Within r²SCAN, a neutral N antisite on the Ga site in trigonal Ga₆NZr₁₀ [P-31m] (calculated in a cell of 34 atoms) is found to have an average outward movement of the atoms coordinating the defect site of -0.074 Å and a maximum change in position of a host atom of 0.597 Å.
orthorhombic CdHg₂Se₄Sn [Pmn2₁] was studied in MACE-MPA-0 (machine-learned potential) (remark: without LO-TO splitting), where its highest optical phonon frequency at Γ equals 150 cm-1.
Within HSE06, the (010) surface of TiTaO4 [P2/c] (11.3 Å film) (remark: doubtful: it includes the strain energy of another functional's geometry) is found to have a specific surface energy of 1.3 J/m^2.
Within HSE06, an Al atom occupying a Zn lattice site in monoclinic KLiO₂Zn [C2/m] (1 in every 6 substituted) (remark: doubtful: it includes the strain energy of another functional's geometry) is found to have a substitution energy of -1.9 eV.
Within r2SCAN+rVV10, orthorhombic Ca₂CoCuO₄ [Cmmm] (remark: doubtful: the cell and its end members may not have kept one structure) is found to have an E_mix (ref. CaCuO₂ and CaCoO₂, both Cmmm) of -17.12 meV atom⁻¹.
The (11-20) surface of rhombohedral CoLa₂NiO₆ [R-3] (t_film = 10.9 Å) was studied in r²SCAN, where its net magnetization equals 0.4 μ_B/atom.
A slab model of the (110) surface of InLaMgSr (~14 Å thick, outermost In replaced by Cd) was studied in PBEsol, where its average nearest-neighbor distance ⟨dNN⟩ equals 3.306 Å, its out-of-plane distance between the outermost atoms equals 11.44 Å and its dNN between a substituted site and the rest of the film equals 3.246 Å.
Within PBEsol, tetragonal Mo₅NbW₂ [I4/mmm] is found to have a DOS within ~0.4 eV of EF of 0.494 states/eV per atom.
Within PBEsol, an Ag atom occupying a Pd lattice site (6-fold site) in trigonal AlLuPd [P31m] (1 in every 9 substituted) is found to have a substitution energy of 1.5 eV.
monoclinic Fe₃Ni₇ [C2/m] was studied in r²SCAN, where its ΔEf equals -0.1 eV atom⁻¹.
The (010) surface of monoclinic CKNSe [P2₁/c] (t_film = 3.7 Å) was studied in HSE12, where its calculated bandgap equals 4.8 eV.
Within optPBE-vdW, a neutral Pt antisite on the Ag site in tetragonal AgHfPt₆ [P4/mmm] (calculated in a cell of 32 atoms) is found to have a DOS within ~0.4 eV of EF of 0.820 states/eV per atom.
The (100) surface of orthorhombic ordered K₀.₂Na₀.₈I [Immm] (t_film = 9.2 Å) was studied in r²SCAN, where its ionisation energy equals 5.8 eV.
Within BLYP, the (001) surface of orthorhombic Mo₆VW₅ [Immm] (t_film = 19.9 Å) (remark: doubtful) is found to have a DOS within ~0.2 eV of EF of 0.638 states/eV per atom.
The (010) surface of W2Si3Ge [Amm2] (6.9 Å film) was studied in PBEsol (remark: doubtful), where its DOS within ~0.2 eV of EF equals 0.650 states/eV per atom.
The (010) surface of orthorhombic GaGeLaZn₂ [Imm2] (t_film = 8.6 Å) was studied in r2SCAN+SOC (remark: doubtful: it includes the strain energy of another functional's geometry), where its specific surface energy equals 0.9 J/m^2.
alpha-AgGaO2 [R-3m] was studied in r2SCAN+D3(BJ)-ATM, where its calculated maximum gap around the Fermi energy equals 1.115 eV and its calculated gap between the highest occupied and lowest unoccupied levels equals 1.115 eV. Experimentally, it has a band gap of 2.38 eV (α, delafossite).
trigonal C₂Ga₂Mo₃Ti [P3m1] was studied in PET-MAD-S 1.6 (machine-learned potential), where its elastic stiffness constant C44 equals 110.3 GPa, its Hill-averaged Poisson ratio equals 0.287, its vL (polycrystal) equals 5.845 km s⁻¹, its polycrystalline shear wave velocity equals 3.193 km s⁻¹ and its Debye temperature ΘD from the average sound velocity equals 447.3 K.
orthorhombic Mo₃ReS₆Te₂ [Pmm2] was studied in LDA, where its DOS within ~0.4 eV of EF equals 0.252 states/eV per atom.
Within r²SCAN, a (110) film of PdAuIn2 (about 12 Å thick) (remark: doubtful) is found to have a DOS within ~0.2 eV of EF of 0.288 states/eV per atom.
Within HSE06, trigonal In₂N₃Sc [P3m1] is found to have a calculated Eg (direct) of 1.697 eV.
tetragonal CoFe₅Ni₄ [P4/m] was studied in SevenNet-l3i5 (machine-learned potential) (remark: doubtful: it relaxed to a cell whose proportions differ from the given one's by over 8%), where its elastic stiffness constant C44 equals 111.9 GPa, its Hill-averaged Poisson ratio equals 0.365, its vL (polycrystal) equals 6.004 km s⁻¹, its polycrystalline shear wave velocity equals 2.766 km s⁻¹ and its Debye temperature ΘD from the average sound velocity equals 413.1 K.
PdGa4Al [I4/mcm] was studied in rSCAN (remark: doubtful: it includes the strain energy of another functional's geometry), where its ΔEf equals -0.3 eV atom⁻¹.
A Co atom occupying an Al lattice site (site 1 of 3) in tetragonal Al₅Rh₄Ta [P4/mmm] (1 in every 20 substituted) was studied in PBEsol, where its DOS within ~0.4 eV of EF equals 0.394 states/eV per atom, its spin polarisation near the Fermi level equals -22.77 %, its total spin magnetic moment of the cell equals 2.228 Bohr magnetons and its maximum atom-resolved spin moment equals 1.758 Bohr magnetons.
An Al atom occupying a Pt lattice site (12-fold site) in monoclinic PPt₃Sr [C2/m] (1 in every 18 substituted) was studied in BEEF-vdW, where its DOS within ~0.4 eV of EF equals 0.394 states/eV per atom.
Within PBEsol, tetragonal Ir₄MgSc₅ [P4/mmm] is found to have a volume per atom of 18 Å³ per atom.
trigonal ordered Sn₀.₂₅Si₀.₇₅ [P3m1] was studied in TM, where its DOS within ~0.4 eV of EF equals 0.123 states/eV per atom.
Within r²SCAN, monoclinic O₈Pd₃Zn₂ [C2/m] is found to have a ΔEf of -0.8 eV atom⁻¹.
Within r²SCAN, orthorhombic HfScZr₆ [Amm2] is found to have a volume per atom of 23 Å³ per atom.
Within HISS, the (110) surface of tetragonal Ga₂GeSe [I-42d] (t_film = 10.1 Å) is found to have an electron affinity χ of 3.9 eV.
A neutral Mg vacancy (site 2 of 2) in Mg3Pb4S7 [R-3m] (42-atom cell) was studied in r²SCAN, where its average outward movement of the atoms coordinating the defect site equals 0.196 Å and its maximum change in position of a host atom equals 0.278 Å.
Within HSE06, the (010) surface of orthorhombic BiInO₄ [Cmmm] (t_film = 10.6 Å) is found to have an ionisation energy of 8.5 eV.